First-principles data

formula & symmetry & functional & result \\
\hline
orthorhombic Y$_2$GaSi$_2$ & No. 71 & r2SCAN meta-GGA & formation energy -0.77 eV per atom \\
orthorhombic ordered W$_{0.5}$Mo$_{0.5}$Pt & No. 25 & HSE06 hybrid DFT & computed band gap 0.00 eV \\